DFT results

| compound | case | theory | remark | result |
|---|---|---|---|---|
| (111)-oriented BaF2 surface | reaction Ba* + 2 F* + 2 HNMe2(g) → Ba vacancy + Ba(NMe2)2(g) + 2 HF(g) at a top Ba atom (originally bonded to 7 F), simulation cell with a 1.48 nm² cross-section parallel to the surface | r2SCAN+rVV10 | this method missed its lab check on which materials etch | ΔE_overall per atom removed 9.40 eV |
| otherwise uncovered (110) surface of GaSb | reaction H* + H* → H2(g) (recombinative desorption) at two bonded surface atoms (Ga-H and Sb-H), cell cross-section 1.58 nm² parallel to the surface | RPBE//r2SCAN+rVV10 | not checked against measurements | net reaction energy to the desorbed, separated products -0.33 eV; reaction energy to the adsorbed products, before desorption -0.27 eV; desorption energy of the gas-phase product -0.06 eV |